According to dielectric-dependent r²SCAN hybrid on r²SCAN geometries, interstitial Hf at the 90° Shockley partial in Si (Fd-3m) (Burgers vector 1/6⟨112⟩, line along ⟨110⟩, glide plane (111), core structure: glide set, with the single-period reconstruction, one defect per 15.4 Å of line) (remark: the same calculation in r2SCAN missed its lab check; the clean core has a lower form, which was corrected for) has a defect–dislocation binding energy for q = +1, positive for attraction of 1.21 eV.